Calculated properties

compound & symmetry & case & theory & result \\
\hline
4H-silicon carbide & - & nearest-neighbor C$_{\mathrm{Si}}$–C$_{\mathrm{Si}}$ pair, 4H polytype, charge +1, spin 1/2, on the quasi-cubic site of Si and the quasi-cubic site of Si, about C1 symmetry, nucleus: C with 1 C at 1.56 Å and 2 Si at 1.90 to 1.91 Å, with the most spin & DFT-HSE06 & isotropic ¹³C hyperfine coupling constant 96.2 MHz; axial component b of the carbon-13 hyperfine tensor (A∥ = a + 2b) 62.4 MHz; site spin magnetisation (Voronoi-cell integration) 0.689 electrons; integrated s spin density inside the atomic PAW sphere 0.026 electrons; site-projected net spin of p character (PAW sphere) 0.351 electrons \\
cubic carbon (C) & Fd$\bar{3}$m, No. 227 & nearest-neighbor Al$_{\mathrm{C}}$–N$_{\mathrm{C}}$ pair, charge -1, spin 1/2, about Cs symmetry, nucleus: C with 4 C at 1.53 to 1.54 Å, 3.73 Å from the atom with the most spin, mean of 2 alike & PBEsol on HSE06 geometries & isotropic ¹³C hyperfine coupling constant 16.3 MHz; axial component b of the carbon-13 hyperfine tensor (A∥ = a + 2b) 1.09 MHz; site spin magnetisation (Voronoi-cell integration) 0.011 electrons \\